DFT results

Cd4S2SeTe (Pm), at 0.5 GPa by Stillinger-Weber (force field) → atomic volume 27.4 Å³ per atom
orthorhombic ordered GaP0.75As0.25 (Amm2, orthorhombic) by PBE → atomic volume 21.7 Å³ per atom
tetragonal ordered Sn0.25Si0.75 (P-4m2, tetragonal), (110)-plane biaxial strain: +1% by PBEsol → strain energy E_s 1.809 meV per atom, average in-plane stress (σ_xx + σ_yy)/2 (tensile > 0) 1.253 GPa
cubic TiZn2 (Fd-3m, cubic), starting from the Fd-3m phase by PET-OMat-S (machine-learned potential) → bulk modulus K 101 GPa
1T-Li2MnO2, +1.5% uniaxial deformation along [0001], cell otherwise fixed by PBEsol → lowest ω_opt(Γ) (< 0 if imaginary) 152.2 cm⁻¹
Co2Cl3I3 (Amm2) by rev-vdW-DF2 → density 4.694 g cm⁻³, average distance from each atom to its closest neighbor 2.388 Å, a 5.930 Å, cell parameter along the b axis 11.22 Å, lattice parameter c 6.435 Å, average distance from the Co site to its 8 nearest neighbors 2.557 Å
orthorhombic K2S3 (Cmc21, orthorhombic), (001)-plane biaxial strain: +3% by HSE06@PBE → calculated band gap E_g 2.32 eV
rhombohedral MgGa2Sb2 (R-3m, rhombohedral) by LDA → E_form -0.13 eV atom⁻¹